Calculated properties

At the LDA level, a (0001) slab of lonsdaleite-type tin (H-terminated 11.3 Å slab) (remark: doubtful) shows a density of states within about 0.2 eV of the Fermi level of 0.023 states/eV per atom. At the PW91 level, Ni2GeSi in Pmm2 shows a density of states within about 0.2 eV of the Fermi level of 0.319 states/eV per atom and a mean Fermi velocity of 5.772 10⁵ m/s. At the PBEsol level, a (1 0 0) slab of sodium zinc antimonide in P4/nmm, #129 (film thickness 11.0 Å) shows a density of states within about 0.2 eV of the Fermi level of 0.077 states/eV per atom. At the LDA level, the Fe-Pt-Ni compound FePtNi in P3m1, #156 shows a density of states within about 0.2 eV of the Fermi level of 0.911 states/eV per atom, a mean Fermi velocity of 3.863 10⁵ m/s, a spin polarisation near the Fermi level of -58.36 % and a largest spin moment on one atom of 2.782 μB. According to PBEsol, the (010) surface of WMo2 in Cmmm (20.0 Å film) has a density of states within about 0.2 eV of the Fermi level of 0.671 states/eV per atom. According to rev-vdW-DF2, HfTaSi in Ima2 has a density of states within about 0.2 eV of the Fermi level of 0.528 states/eV per atom. At the r2SCAN level, a (1 0 0) slab of strontium tin phosphide SrSnP in P4/nmm, #129 (film thickness 8.6 Å) shows a density of states within about 0.2 eV of the Fermi level of 0.325 states/eV per atom. At the PBE level, a thin (001)-oriented layer of niobium monohydride (about 8 Å thick, with fluorine in place of the outermost hydrogen) shows a density of states within about 0.2 eV of the Fermi level of 1.071 states/eV per atom. According to PBE, a (1 1 0) slab of CuAu-type LiBi (film thickness 7.1 Å) (remark: doubtful) has a density of states within about 0.2 eV of the Fermi level of 0.501 states/eV per atom. At the PBE level, a (10-10) slab of hafnium tantalum carbide HfTa₂C₃ in P-3m1, #164 (film thickness 5.5 Å) shows a density of states within about 0.2 eV of the Fermi level of 0.515 states/eV per atom. At the LDA level, a 2D sheet of vulcanite copper monotelluride in Pmmn, #59 (1L) shows a density of states within about 0.2 eV of the Fermi level of 0.345 states/eV per atom. At the PBE level, a (0 0 1) slab of C49 titanium disilicide in Cmcm, #63 (film thickness 7.1 Å) shows a density of states within about 0.2 eV of the Fermi level of 0.448 states/eV per atom.